First-principles data

six-coordinate site of α-AlF₃(01-12), reaction AlCl* + 2 F* → Al vacancy + AlF2Cl(g) at a top Al atom (originally bonded to 6 F), lateral cell area of 1.92 nm²; HSE06-D3(BJ)//r2SCAN+rVV10 (remark: not checked against measurements); desorption energy of the etch product 5.21 eV